Simulation summary

When Li2Ga2Se3S (C2) is calculated with HSE06 (remark: doubtful: it includes the strain energy of another functional's geometry), the energy of mixing from LiGaS2 and LiGaSe2 in the I-42d structure is 3.223 meV/atom.